Computed values

| formula | symmetry | theory | result |
|---|---|---|---|
| hexagonal perovskite Ir2ZnBa3O9 | - | DFT (r2SCAN) | gap slope with pressure -8.4 meV/GPa; computed gap slope with log volume 1.04 eV; computed least direct gap slope with log volume 1.22 eV; log moment slope with log volume 0.57; hydrostatic bulk modulus 124 GPa |
| PdAcNaO3 | Immm, no. 71 | DFT (r2SCAN) | distance to the next valence band 0.00 eV |
| CuTiP2O8 | P21/m, no. 11 | DFT (r2SCAN) | volume 11.7 Å³ per atom |
| MgGeI4 | C2/m, no. 12 | DFT (r2SCAN) | r2SCAN gap without the coupling 2.55 eV |
| IrGdI6 | C2, no. 5 | r2SCAN+rVV10 | electron mass (at 6° from [101]) 0.93 m_e; electron mass (along b) 2.6 m_e; electron mass (at 6° from [10−1]) 10 m_e |
| K3SiPo3 | C2/m, no. 12 | r2SCAN+rVV10 | energy above hull 0.0 meV/atom; cohesive energy 2.91 eV/atom; density 4.72 g/cm³; formation energy with spin-orbit coupling -0.709 eV/atom |
| BaCuAsSe3 | P21/m | r2SCAN+rVV10 | energy above hull 99 meV/atom; cohesive energy 3.78 eV/atom; density 5.72 g/cm³ |
| Ca3GeN3 | R-3, no. 148 | DFT (r2SCAN) | electrons per atom (filled shells, Ge 4s) 1.1; band centre from the valence band top (filled shells, Ge 4s) -9.98 eV; electrons per atom (filled shells, Ge 4p) 1.6; band centre from the valence band top (filled shells, Ge 4p) -3.81 eV; electrons per atom (filled shells, N 2p) 4.7; band centre from the valence band top (filled shells, N 2p) -2.19 eV |
| HfLa2CaO6 | P21/c, no. 14 | DFT (r2SCAN) | mean electron effective mass 3.10 electron masses |
| Ba4CaSb3O12 | Im-3m | DFT (r2SCAN) | elastic constant (C11) 251 GPa; elastic constant (C12) 71.8 GPa; elastic constant (C44) 77.6 GPa |
| Ca(H2PO2)2 | C2/c | r2SCAN+rVV10 shifted to the HSE06 gap | onset of direct absorption at 1 per μm 7.31 eV; computed onset above band gap 0.18 eV; onset of direct absorption at 10 per μm 7.72 eV; direct absorption at 589 nm 0.00 per μm; efficiency of an ideal solar cell 0.5 μm thick by direct absorption 0.0 % |
| Sr3KBr7 | Cmcm, no. 63 | r2SCAN+rVV10 | mean electron effective mass 0.41 electron masses |
| RbTlB2H8 | R-3m, no. 166 | DFT (r2SCAN) | electron density of states mass 3.3 m_e; effective density of conduction states at 300 K 1.5e+20 per cm³; distance to the next conduction band 0.69 eV; hole mass 1.3 m_e; hole density of states mass 1.2 m_e; effective density of valence states at 300 K 3.4e+19 per cm³ |
| Zn3Au4La2Ge | P-4m2, no. 115 | DFT (r2SCAN) | plasma frequency 3.86 eV; rms Fermi velocity 4.51 ×10⁵ m/s; resistivity times mean free path 16.2 ×10⁻¹⁶ Ω m²; lowest plasma frequency 2.09 eV; highest plasma frequency 4.50 eV; resistivity times mean free path along best axis 12.0 ×10⁻¹⁶ Ω m² |
| ZnHfSc | I4mm, no. 107 | DFT (r2SCAN) | field gradient Vzz (Sc) -1.06 ×10²¹ V/m²; field gradient's asymmetry (Sc) 0.00; quadrupole coupling size (Sc) 5.64 MHz; highest NQR line (Sc) 1.21 MHz; field gradient Vzz (Hf) 4.60 ×10²¹ V/m²; field gradient's asymmetry (Hf) 0.00 |
| WLa6O12 | R-3, no. 148 | hybrid DFT (HSE06) | computed band gap 4.59 eV |
| Na3Am2B3O9 | Amm2, no. 38 | DFT (r2SCAN) | sizes of spin moments (with spin-orbit coupling, Am) 5.32 μB; net spin moment (with spin-orbit coupling) 0.07 μB per formula unit |
| Bi2RuLa4 | I4/mmm, no. 139 | r2SCAN+rVV10 | volume 33.6 Å³ per atom |
| BiNb6Te8 | P-3 | hybrid DFT (HSE06) | sizes of the largest moments within atomic spheres (Bi) 0.43 μB |
| UNaRb2I6 | P21/c, no. 14 | r2SCAN+U | energy above hull 8 meV/atom; density 4.39 g/cm³ |
| Rb4US5 | I4/m | r2SCAN+rVV10 | hole mass (along c) 4.5 m_e |
| BaTeO3 | P21/m, no. 11 | DFT (r2SCAN) | elastic constant (C11) 82.7 GPa; elastic constant (C12) 41.2 GPa; elastic constant (C13) 29.7 GPa; elastic constant (C22) 87.7 GPa; elastic constant (C23) 24.6 GPa; elastic constant (C33) 79.5 GPa |
| Pd3ScCa2 | P4/mmm, no. 123 | DFT (r2SCAN) | unscreened plasma energy of free electrons 5.07 eV; least unscreened plasma energy over polarisations 4.96 eV; lowest plasmon 10.15 eV; plasmonic quality −ε1/ε2 at 633 nm 1.2; sunlight absorbed by an opaque piece 33 %; daylight through a 10 nm film 50 % |
| Ga7Zn2Mg2 | C2/m, no. 12 | DFT (r2SCAN) | permittivity at 633 nm (ε1) -37; permittivity at 633 nm (ε2) 32 |